Simulation summary

[r²SCAN+rVV10] triclinic C10H9CuN3O6PV (space group P-1, no. 2): shear elastic modulus = 8.4 GPa, Young's modulus = 21.7 GPa, Poisson's ratio ν = 0.29, ρ = 2.22 g cm⁻³, K = 16.8 GPa, universal anisotropy index (5G_V/GR + KV/KR − 6) = 2.6